Calculated properties

At the HSE06 with spin-orbit coupling level, Na₈Pd₄TeS₇ (P1) shows a Rashba-like share of the spin pattern at the top of the valence band (HSE06 hybrid functional) of 11 %.